{"formula": "In7AlAs8", "sg": "F-43m", "xc": "HSE06", "enthalpy of formation [eV atom⁻¹]": -0.37}